compound; space group; method; optical absorption per unit volume of a small spherical particle in water between 400 and 700 nm [μm²/μm³]; optical absorption per unit volume of a small spherical particle in water between 700 and 1350 nm [μm²/μm³]
tetragonal Sr2Cu3AgSb4; P-4m2, no. 115; r2SCAN; 12; 9.8